DFT results

* α-cristobalite SiO2(101) with 2.4 OSiMe3 and 2.4 OH per nm², O atom (in O4Ru; bonded to Ru, and to C of the surface) of reacted RuO4 (turned into CH3O4Ru (with CH3 from the slab, on Si)), coverage 0.61 per nm²: r2SCAN ΔSCF on r2SCAN+rVV10 geometries (remark: its lab check passed, but had no case like this; one of several forms of this termination; other products may be lower) initial-state part of BE(O 1s) − BE(substrate O 1s) 1.49 eV
* hydroxyl-terminated hexagonal La2O3(0001) with a surface OH density of 10.0 nm⁻², surface O atom (bonded to H and 2 La, and to Hf of the adsorbate; 0.1 Å above the adsorbate-free surface's top heavy atom) beside the adsorbed product of the step O-H* + Hf(NMe2)4 → O-Hf(NMe2)3* + HNMe2, coverage 0.83 × 10¹⁴ cm⁻²: r2SCAN ΔSCF on r2SCAN+rVV10 geometries (remark: its lab check passed, but had no case like this; one of several forms of this termination; the surface is metastable, as it has a lower form; the substrate's O line converged slowly; the product may have lower forms) initial-state part of BE(O 1s) − BE(substrate O 1s) 1.42 eV
* clean (0001) face of Al2O3 in the alpha phase, O atom (in C2F3O2; bonded to C; accepting an H bond from O) of reacted CF3COOH (split into C2F3O2 (on Al) and H (on O)), coverage 0.73 × 10¹⁴ cm⁻²: r2SCAN ΔSCF on r2SCAN+rVV10 geometries (remark: not checked against measurements; other products may be lower) ΔBE_initial(O 1s) vs. O bonded to C in CF3COOH(g) -0.67 eV
* bare Si(100), with buckled dimers (p(2×2)), O atom (bonded to C; one of 2 alike) of intact adsorbed CoCp(CO)2, coverage 0.85 per nm²: r2SCAN ΔSCF on r2SCAN+rVV10 geometries (remark: not checked against measurements; partly dissociated, with a bond stretched by over 18%) initial-state part of the O 1s shift (relative to O bonded to C in gaseous CoCp(CO)2) 1.23 eV
* hydroxylated monoclinic ZrO2(-111), with 4.5 bridging OH per nm², O atom (in C9H17N2O3Zr; bonded to O and C; one of 2 alike) of the adsorbed product of the step O-Zr(C5H5)(NMe2)2* + O3 → O-Zr(NMe2)2(C5H5O3)* (earlier: ZrCp(NMe2)3 binds at O-H and loses NMe2 as HNMe2), coverage 0.75 per nm²: r2SCAN ΔSCF on r2SCAN+rVV10 geometries (remark: its lab check passed, but had no case like this; the product may have lower forms) initial-state part of BE(O 1s) − BE(substrate O 1s) 2.31 eV
* hydroxylated wurtzite ZnO(0001), with 5.6 bridging OH per nm², O atom (bonded to Mo) of intact adsorbed MoO2Cl2, coverage 0.92 per nm²: r2SCAN ΔSCF on r2SCAN+rVV10 geometries (remark: its lab check passed, but had no case like this; the slab has an unscreened polarization field; partly dissociated, with a bond stretched by over 18%; the slab's own field lowers the top's lines by roughly 0.2 eV against the substrate's; a bond of the surface opens) initial-state part of BE(O 1s) − BE(substrate O 1s) 1.03 eV
* InGaZnO4 (P2/m), N on O's site next to a vacancy of In, Ga and Zn ordered in rows, charge +2, on the In site with 6 O at 2.15 to 2.21 Å and the O site with 1 Ga at 1.94 Å and 3 In at 2.21 to 2.23 Å, atom: O with 1 N at 1.27 Å and 2 In at 2.38 to 2.45 Å, 1.3 Å from the defect: r2SCAN ΔSCF (remark: such values missed their lab check) initial-state component of the oxygen 1s XPS chemical shift, referenced to the same crystallographic site in the defect-free host 3.48 eV
* (110)Si/SiO2 structure, O atom (bonded to 2 Si at 1.62 to 1.66 Å with an angle of 142°; 3.3 Å from the defect's centre; 0.9 Å into the amorphous SiO2 from the interface) at a Si dangling bond (backed by three Si, a centre of the Pb family) (charge 0; spin moment 1 μB; 0.8 Å into the Si from the interface) in a stack: PBEsol ΔSCF on HSE06 geometries (remark: atoms' shifts narrowly missed their lab check; one small model of the interface) O 1s initial-state shift with respect to the average binding energy in the interior of the amorphous SiO2 without the defect 0.09 eV, O 1s final-state shift, referenced to the mean peak position in the interior of the pristine amorphous SiO2 -1.01 eV
* clean AlN(10-10), O atom (bonded to H and O; donating an H bond to N) of intact adsorbed H2O2, coverage 1.08 × 10¹⁴ cm⁻²: r2SCAN ΔSCF on r2SCAN+rVV10 geometries (remark: not checked against measurements; at best metastable, as a reacted form is lower) initial-state part of the O 1s shift (relative to O bonded to H and O in gaseous H2O2) -0.20 eV
* clean GaAs(110), O atom (bonded to Mo, and to Ga of the surface; one of 2 alike) of intact adsorbed MoO2Cl2, coverage 0.74 × 10¹⁴ cm⁻²: r2SCAN ΔSCF on r2SCAN+rVV10 geometries (remark: not checked against measurements) ΔBE_initial(O 1s) vs. O bonded to Mo in MoO2Cl2(g) 0.25 eV
* monoclinic HfO2(-111) hydroxylated to 2.3 bridged and 2.3 terminal OH groups/nm², O atom (bonded to H and O, and to Hf of the surface; donating an H bond to O) of intact adsorbed H2O2, coverage 0.76 × 10¹⁴ cm⁻²: r2SCAN ΔSCF on r2SCAN+rVV10 geometries (remark: its lab check passed, but had no case like this) initial-state part of BE(O 1s) − BE(substrate O 1s) 2.25 eV
* HfO2/SiO2 (IL)/Si(001), O atom (bonded to 2 Si at 1.63 to 1.64 Å with an angle of 158°; 2.6 Å from the defect's centre; 0.1 Å into the Si from the Si/SiO2 interface at the channel's upper face) at interstitial H (charge 0; spin moment 1 μB; 0.2 Å into the Si from the Si/SiO2 interface at the channel's upper face) in a stack: PBEsol ΔSCF on HSE06 geometries (remark: atoms' shifts narrowly missed their lab check; one small model of the interface; includes this model's interface dipole) initial-state part of the O 1s shift (relative to the mean line inside the amorphous SiO2 on the channel's upper face without the defect) 0.11 eV, final-state (screening) part of the O 1s shift (relative to the mean line inside the amorphous SiO2 on the channel's upper face without the defect) -0.95 eV